First-principles data

Q: What does ωB97M-V/SMD//B3LYP-D4 with no outer waters give for aqueous [Pb(NO3)(OH)(H2O)2] (roughly square pyramidal, singlet, ligand bound by 2 O; ligand, in any protonation state: nitrate)?
A: The lowest Wiberg bond order from Pb to the ligand's O is 0.11, the highest Wiberg bond order from Pb to the ligand's O is 0.17, the Pb-OH bond order (Wiberg) is 0.60, the Pb–O_w Wiberg bond index (min) is 0.18 and the highest Wiberg bond index (WBI) between Pb and a coordinated water molecule is 0.22.